First-principles data

HSE06 predicts that the K$_{3}$NbO$_{2}$S$_{2}$ (110) surface in Fmm2 (film thickness 13.7 Å) has a mean distance to the nearest neighbour of 2.282 Å, a distance between the film's outermost nuclei of 12.55 Å and a shortest distance between two atoms of 1.776 Å.
r2SCAN gives the Co$_{3}$AgCu$_{3}$ (11-20) surface in R3m (film thickness 6.4 Å) a mean distance to the nearest neighbour of 2.423 Å, a distance between the film's outermost nuclei of 5.976 Å and a shortest distance between two atoms of 2.282 Å.
PBEsol gives the (0001) surface of Mn3Ga4 in R-3m (6.5 Å film) a mean distance to the nearest neighbour of 2.505 Å, a distance between the film's outermost nuclei of 5.126 Å and a shortest distance between two atoms of 2.462 Å.
r2SCAN gives the (100) surface of SrGaP in Pnma (10.8 Å film) a mean distance to the nearest neighbour of 2.543 Å, a distance between the film's outermost nuclei of 9.531 Å and a shortest distance between two atoms of 2.256 Å.
PBEsol gives a (101) film of RhAu4 (about 10 Å thick ({531} on the underlying cubic axes), with Ag for the outermost Au) a mean distance to the nearest neighbour of 2.763 Å, a height between the outermost atoms of 9.399 Å and a distance from a replaced site to the nearest atom of the rest of the film of 2.757 Å.
PBEsol gives the (11-20) surface of Co2PdNi5 in R3m (6.3 Å film) a mean distance to the nearest neighbour of 2.365 Å, a distance between the film's outermost nuclei of 5.572 Å and a shortest distance between two atoms of 2.316 Å.
PBEsol gives the Tb$_{2}$Co$_{2}$Al (100) surface in Immm (film thickness 6.0 Å) a mean distance to the nearest neighbour of 2.488 Å, a distance between the film's outermost nuclei of 4.290 Å and a shortest distance between two atoms of 2.277 Å.
PBEsol gives a thin (110)-oriented layer of La$_{3}$Zn$_{2}$Al (about 13 Å thick, with gallium in place of the outermost aluminum) a mean distance to the nearest neighbour of 3.130 Å, a height between the outermost atoms of 10.40 Å and a distance from a replaced site to the nearest atom of the rest of the film of 3.171 Å.
PBEsol gives the Pb$_{6}$S$_{5}$ (110) surface in C2/m (film thickness 5.9 Å) a mean distance to the nearest neighbour of 2.693 Å, a distance between the film's outermost nuclei of 4.636 Å and a shortest distance between two atoms of 2.670 Å.
r2SCAN predicts that the (001) surface of RuNiGeSi in P21 (13.9 Å film) has a mean distance to the nearest neighbour of 2.373 Å, a distance between the film's outermost nuclei of 12.32 Å and a shortest distance between two atoms of 2.320 Å.
PBEsol predicts that a thin (110)-oriented layer of MgRu$_{2}$Al$_{3}$ (slab thickness of about 9 Å, indexed in the ordered cell, Al atoms nearest the surface replaced with In) has a mean distance to the nearest neighbour of 2.582 Å, a height between the outermost atoms of 7.323 Å and a distance from a replaced site to the nearest atom of the rest of the film of 2.648 Å.
r2SCAN gives the SrZn$_{3}$ (100) surface in Pmmn (film thickness 10.7 Å) a mean distance to the nearest neighbour of 2.716 Å, a distance between the film's outermost nuclei of 8.910 Å and a shortest distance between two atoms of 2.478 Å.